Calculated properties

* MgO in Fm-3m, Na on Mg's site next to Ti on Mg's site, charge 0, spin 1/2, about Cs symmetry, nucleus: Mg with 6 O at 2.08 to 2.13 Å, 2.98 Å from the atom with the most spin, mean of 2 alike: r2SCAN on HSE06 geometries quadrupole coupling eQVzz/h of ²⁵Mg -1.65 MHz, net spin on the atom (in its Voronoi cell) 0.003 electrons